ωB97M-V//ωB97X-D3(BJ) predicts that the gas-phase oxidative addition Ru(C2H5)Cp(CO) + SiH2Cl2 → Ru(SiH2Cl)(C2H5)CpCl(CO) has an Eckart tunnelling correction κ for the highest-energy TS at 100 °C of 1, an Eckart tunnelling correction κ for the highest-energy TS at 200 °C of 1, an Eckart tunnelling correction κ for the highest-energy TS at 300 °C of 1 and an Eckart tunnelling correction κ for the highest-energy TS at 400 °C of 1.
r2SCAN ΔSCF predicts that a W atom (bonded to 1 O at 2.34 Å and 10 W at 2.65 to 3.18 Å; in the electrode's outer plane) in a stack of W(110)/a-SiO2/W(110) (+1.8 O/nm²) (remark: atoms' shifts narrowly missed their lab check; one small model of the interface; the stack has a lower, rebuilt form) has a W 4f7/2 XPS peak position in binding energy (EF = 0, calibrated to one measured peak) of 31.01 eV and a ΔBE (W 4f, vs. electrode-interior mean) of -0.10 eV.